tetragonal PdNi₄ intermetallic (space group #87), (110)-oriented surface, thickness t = 4.0 Å / DFT-r2SCAN / net spin moment: 0.77 μB per atom
monoclinic Ti₅MnIr₆ intermetallic (space group #10), (001)-oriented surface, thickness t = 13.2 Å / DFT-HSE06 (remark: not the ground state) / net spin moment: 0.34 μB per atom
hexagonal titanium iron phosphide TiFeP(10-10) slab (space group #189), thickness t = 10.2 Å / DFT-r2SCAN (remark: doubtful) / net spin moment: 0.43 μB per atom
cubic HoTl₃ intermetallic (space group #221) / rev-vdW-DF2+U+SOC / net spin moment: 1.00 μB per atom
tetragonal Mn₃Co₄Ga intermetallic (space group #139), (100)-oriented surface, thickness t = 6.0 Å / DFT-HSE06 / net spin moment: 2.26 μB per atom
Ir3Co (space group R-3m), (11-20) surface, 8.0 Å film / DFT-HSE06 / net spin moment: 0.61 μB per atom
cubic MnIr₃ intermetallic (space group #221), (111)-oriented surface, thickness t = 4.4 Å / r2SCAN+SOC / net spin moment: 0.88 μB per atom
perovskite calcium ferrate(IV) (space group #62), (100)-oriented surface, thickness t = 7.9 Å / DFT-HSE06 / net spin moment: 0.80 μB per atom
tetragonal CoPd₃Ni₄ intermetallic (space group #139), (100)-oriented surface, thickness t = 3.7 Å / DFT-r2SCAN / net spin moment: 0.82 μB per atom
Na2SrCoO4 (space group I-4) / HISS / net spin moment: 0.38 μB per atom
MnCu2Al Heusler alloy (space group Fm-3m), (110) surface, 4.1 Å film / DFT-HSE06 / net spin moment: 1.17 μB per atom
tetragonal Ti₄VIr₃ intermetallic (space group #139), (100)-oriented surface, thickness t = 4.3 Å / DFT-r2SCAN / net spin moment: 0.29 μB per atom
hexagonal Ru₇Co intermetallic (space group #187) / N12 / net spin moment: 0.14 μB per atom
TiW₂Mn intermetallic, (110)-cut slab, approximately 9 Å thick, with Zr on the outermost Ti sites / DFT-r2SCAN / net spin moment: 0.41 μB per atom
tetragonal strontium cobalt platinum oxide Sr₂CoPtO₆(100) slab (space group #87), thickness t = 7.9 Å / DFT (LDA) / net spin moment: 0.32 μB per atom
orthorhombic Pd₂Ni intermetallic (space group #71) / DFT-r2SCAN / net spin moment: 0.53 μB per atom
tetragonal Mn₂Pd₃ intermetallic (space group #139) / DFT (LDA) (remark: not the ground state) / net spin moment: 1.77 μB per atom
monoclinic Ni₂Ge₃O₈(100) slab (space group #12), thickness t = 4.7 Å / r2SCAN+rVV10 / net spin moment: 0.31 μB per atom
orthorhombic Ni₇Li₃Cu₂ intermetallic (space group #25) / DFT-r2SCAN / net spin moment: 0.28 μB per atom
triclinic MnS₅F (space group #1), isolated sheet, 2-layer / DFT (LDA) / net spin moment: 0.52 μB per atom
FeNiSe4 (space group P21/c) / DFT-PBEsol / net spin moment: 0.01 μB per atom
trigonal molybdenum manganese gallium carbide MoMnGaC(11-20) slab (space group #164), thickness t = 7.4 Å / DFT (LDA) / net spin moment: 0.60 μB per atom
tetragonal rubidium sodium manganese fluoride Rb₂NaMnF₆ (space group #139) / DFT-PBEsol / net spin moment: 0.40 μB per atom
orthorhombic lutetium vanadium oxide LuVO₃ (space group #62) / rMS-RPBEl / net spin moment: 0.40 μB per atom
tetragonal Ti₂CoPd intermetallic (space group #123) / r2SCAN+rVV10 / net spin moment: 0.08 μB per atom
monoclinic cesium calcium manganese chloride CsCaMnCl₆(100) slab (space group #5), thickness t = 10.4 Å / DFT-r2SCAN / net spin moment: 0.44 μB per atom
monoclinic Cr₃Ni₃C₂N₂ (space group #8) / AM05 / net spin moment: 0.01 μB per atom
La2CoRhO6 (space group R-3) / DFT-HSE06 / net spin moment: 0.40 μB per atom
cubic Y₃Fe₄Ga₄ intermetallic (space group #217), (001)-oriented surface, thickness t = 10.9 Å / HSE12 / net spin moment: 1.04 μB per atom
Ti5MnPt6 (space group Immm), (001) surface, 11.8 Å film / DFT-PBEsol / net spin moment: 0.17 μB per atom
trigonal potassium manganese vanadium fluoride KMnVF₆(11-20) slab (space group #149), thickness t = 8.2 Å / HISS / net spin moment: 0.78 μB per atom
hexagonal La₂CrAl₃ intermetallic (space group #194) / DFT-HSE06 / net spin moment: 0.59 μB per atom